Computed values

We ran GGA-PBEsol on tetragonal (P42/nmc) Hf0.5Zr0.5O2 with Y on 6.25% of the cation sites, Gd on 6.25% of the cation sites and compensating vacancies on 3.12% of the O sites (stress-free, one quasi-random Hf14Zr14Y2Gd2O62 cell) (remark: the same calculation in r2SCAN+rVV10 missed its lab check; the tetragonal cell is distorted, and is tetragonal only on average; nearer to cubic than to tetragonal) and found that its energy difference from the polar Pca2_1 phase, E − E(Pca2_1) is -25.3 meV per formula unit. When a copper interstitial defect (Cuᵢ) in α-Al₂O₃ is calculated with r2SCAN with HSE06 band edges (remark: a lower state may be missing; less sure for a partly filled d or f shell; the host's gap may be too narrow), the (+1/+2) defect level above the top of the valence band is 2.89 eV and the (+1/+2) defect level below the bottom of the conduction band is 5.22 eV. We ran LAK on r2SCAN geometries on an O atom (neighbours In at 2.15 Å (which has 5 O), In at 2.25 Å (6 O), In at 2.30 Å (5 O), In at 2.44 Å (6 O); 2.31 Å from the defect) at interstitial H (charge -1; as H on metal; nearest metals In at 1.7 Å, In at 1.9 Å, In at 2.7 Å, In at 2.8 Å and In at 3.4 Å) in a-InZnO (In:Zn = 1:1) (remark: such values missed their lab check; a learned potential made the glass; usually not the lowest form at this charge) and found that its ¹⁷O quadrupole coupling C_Q (eQV_zz/h) is 2.34 MHz and its EFG tensor asymmetry is 0.36. When the gas-phase dissociative ionization e⁻ + MeOCH2CH2OMe → CH3OCH2CH2OCH2 + H⁺ + 2 e⁻ (parent molecule: 1,2-dimethoxyethane) is calculated with B2GP-PLYP-D3(BJ)//ωB97X-D3(BJ) (remark: this method's mean absolute error is over its lab check's limit), the 0 K thermochemical limit for the reaction is 17.58 eV. We ran harmonic transition-state theory on r2SCAN+rVV10//rev-vdW-DF2 on the reaction Zn(C2H5)2* → Zn(C2H5)* + C2H5* on Co(0001) (remark: the same calculation in rev-vdW-DF2 missed its lab check on barriers; it probably has a faster way to split; no saddle, as the path falls straight to the products; a reactant or product has no intact minimum) and found that its log₁₀(k_−1/s⁻¹), reverse step, per site with θ = 1 for each reacting adsorbate, T = 300 °C is 5.3. When TiH adsorbed on the N/Ti termination of TiN(100) is calculated with rev-vdW-DF2 (remark: this method missed its lab check), the ΔEf vs. Ti(s) and H₂(g) is 1.50 eV. We ran RPBE ΔSCF on r2SCAN+rVV10 geometries on an N atom (bonded to N, and to Co of the surface) of intact adsorbed N2 on CoSi₂(111) (bare, Si-Co-Si termination) (surface coverage 0.91 nm⁻²) (remark: not checked against measurements) and found that its shift in the nitrogen 1s binding energy with respect to nitrogen bonded to nitrogen in gaseous N₂, once the adsorbate-free surface's work function is added is -4.35 eV. We ran LAK on interstitial oxygen in a stack of amorphous HfO₂ sandwiched between TaN(001) electrodes with 4.8 more O atoms per nm² (2.2 Å from the outermost electrode layer at interface 1, areal density 8.0×10¹³ cm⁻²) (remark: one site in one model) and found that its Bader electron transfer from the defect to the electrode is -1.10 and its Bader charge on O is -1.28 e. When F on N's site in Si2CN4 (Aea2) (on the 8b site with 1 C neighbours at a mean 1.21 Å) is calculated with DD-RSH-CAM, the nearest-neighbour distance dNN of F (neighbour: C), charge +2 is 1.21 Å, the fluorine displacement from the lattice site in the +2 charge state is 0.95 Å, the nearest-neighbour distance dNN of F (neighbour: Si), charge 0 is 1.55 Å and the fluorine displacement from the lattice site in the 0 charge state is 0.35 Å. When the reaction N-H* + MoF6 → N-MoF5* + HF on amorphous Si2N2O with 1.7 NH2, 3.4 OH and 3.4 NH per nm² (1.18 nm² cell) is calculated with HSE06-D3(BJ)//r2SCAN+rVV10 (remark: r2SCAN+rVV10 missed its lab check on barriers; its edge-sharing tetrahedra may be unusually reactive; one patch of a glass that a learned potential made; the slab has a lower form), the ΔETS (vs. separated reactants) is -0.08 eV. When C on Si's site near the interface of SiO2 on the polar faces of 4H-SiC (3.8 Å into the 4H-SiC from interface 2, the C face, (000-1), of 4H-SiC against SiO2, at a site bonded to 4 C) is calculated with HSE (remark: one site in one model), the total spin magnetic moment (q = 0) is 0.00 μ_B, the shortest bond length of the C atom, to C, charge state 0 is 1.651 Å and the atomic charge of C in the intrinsic atomic orbital basis, charge state 0 is 0.09 e. When CH₄/RuAl(100) (Al-terminated) is calculated with RPBE//rev-vdW-DF2 (remark: the same calculation in rev-vdW-DF2 missed its lab check), the binding energy to the surface (negative if bound) is 0.04 eV. When the gas-phase reaction AlHCl2 → AlHCl + Cl is calculated with ωB97M(2)//PBE0-D3(BJ) (remark: not checked against measurements), the bond dissociation enthalpy at 298 K is 492.8 kJ/mol. We ran HSE06 ΔSCF on r2SCAN+rVV10 geometries on a surface O atom (bonded to H and In; accepting an H bond from O; 0.1 Å above the adsorbate-free surface's top heavy atom) beside intact adsorbed pyridine on amorphous InGaZnO₄ surface with OH at an areal density of 6.9 nm⁻² (surface coverage 0.86 nm⁻²) (remark: its lab check passed, but had no case like this; one small patch, and a learned potential made the glass; the surface is metastable, as it has a lower form; a bond of the surface opens) and found that its O 1s XPS binding energy referred to the vacuum level of the surface before adsorption and calibrated to a single measured peak is 535.91 eV and its O 1s chemical shift referenced to the substrate's own O 1s line is 1.38 eV. When wurtzite Al₀.₇₅Sc₀.₂₅N with oxygen substituted on 6.25% of anion sites and a compensating cation-vacancy concentration of 2.08% of cation sites ((0001) thin film under -1% biaxial strain, one quasirandom Al₃₅Sc₁₂N₄₅O₃ supercell) is calculated with r²SCAN (remark: not checked against measurements), the static dielectric constant perpendicular to c at fixed strain is 8.76 and the static dielectric constant parallel to c at constant strain, ε∥^S is 11.17. When polar orthorhombic (Pca21) HfO2 with Al on 6.25% of the cation sites and compensating vacancies on 1.56% of the O sites (clamped to the polar phase's (001) plane at +2% biaxial strain, in its own lowest orientation, one quasi-random Hf30Al2O63 cell) is calculated with r2SCAN+rVV10, the Al effective coordination number is 5.0, the mean bond length around Al is 1.909 Å, the Hf effective coordination number is 6.4, the mean bond length around Hf is 2.127 Å, the O effective coordination number is 3.2 and the mean bond length around O is 2.111 Å.